Simulation summary

| crystal | space group | case | measured | functional | remark | result |
|---|---|---|---|---|---|---|
| In3S | Imm2 | - | - | HSEsol | doubtful: it relaxed to a cell whose proportions differ from the given one's by over 8% | DOS within ~0.2 eV of EF 0.231 states/eV per atom; average Fermi velocity 8.278 10⁵ m/s |
| BaSrGa2 | C2 | - | - | DFT (LDA) | doubtful: it includes the strain energy of another functional's geometry | ΔE vs. Cmcm order 1.095 meV/atom |
| ZnBa2SO6 | R-3m | - | - | DFT-HSE06 | - | mean atomic volume 12 Å^3/atom |
| 87R-SiC | R3m | +1.2% biaxial strain in the (11-20) plane | unstrained SiC (3C, F-43m): smallest direct gap = 6.0 eV (298 K) | DFT-HSE06 | - | theoretical min. direct gap 4.033 eV; elastic strain energy 5.294 meV/atom; mean in-plane normal stress in the tension-positive convention 6.762 GPa |
| TiZr8 | P6/mmm | - | - | MACE-MPA-0 (machine-learned potential) | - | min. optical phonon freq. at Γ (imag. as negative) 61.18 cm^-1 |
| Mg4ZnHgAs4 | P3m1 | -4.5% uniaxial strain along [0001] | - | TPSS | - | mean atomic volume 21 Å^3/atom |
| CrLi2NaO4 | I-42m | - | - | DFT-HSE06 | - | net magnetization 0.1 Bohr magnetons per atom |
| MnCo2Ni | P4/mmm | - | - | DFT (LDA) | not the ground state; doubtful; without LO-TO splitting | maximum zone-center phonon frequency (no LO-TO splitting) 300 cm^-1 |